Simulation summary

interstitial O at the Σ3 (112)[1-10] symmetric tilt grain boundary in diamond-cubic Si, charge 0, one solute atom per 1.45 nm²
functional: DD-PBE0
remark: not checked against measurements
segregation energy from an interstitial site in bulk Si (negative if bound) (most stable site): -0.76 eV